formula, symmetry, case, functional, result
TiCo2Si, -, "(110)-oriented film, about 8 Å thick, with Ni for the outermost Co", r²SCAN, average DOS within approximately ±0.2 eV of the Fermi level 0.341 states/eV per atom; spin polarization near EF 62.02 %
MnFeCoPd(110) slab, #99, 3.8 Å film, GGA-PBEsol, average DOS within approximately ±0.2 eV of the Fermi level 0.709 states/eV per atom; spin polarization near EF -41.08 %; highest spin magnetic moment among all atomic sites 3.782 μ_B
TaCu2(11-20) slab, #191, 6.3 Å film, r²SCAN, average DOS within approximately ±0.2 eV of the Fermi level 0.869 states/eV per atom
MoSi2-type Ti2Pd(101) slab, -, 11.8 Å film, r²SCAN, average DOS within approximately ±0.2 eV of the Fermi level 0.927 states/eV per atom
TaFeGe(11-20) slab, #186, 4.1 Å film, r²SCAN, average DOS within approximately ±0.2 eV of the Fermi level 0.680 states/eV per atom; spin polarization near EF -8.31 %; highest spin magnetic moment among all atomic sites 2.930 μ_B
YMn6Ge6(10-11) slab, #191, 11.6 Å film, DFT-LDA, average DOS within approximately ±0.2 eV of the Fermi level 0.693 states/eV per atom; spin polarization near EF -11.85 %; highest spin magnetic moment among all atomic sites 3.796 μ_B
Sc3BC3, -, "(110) film, about 12 Å thick (on the ordered crystal's own axes), with Hf for the outermost Sc", HSEsol+SOC, average DOS within approximately ±0.2 eV of the Fermi level 0.217 states/eV per atom
PtNb2Te6, C2/m, -, HSE, average DOS within approximately ±0.2 eV of the Fermi level 0.208 states/eV per atom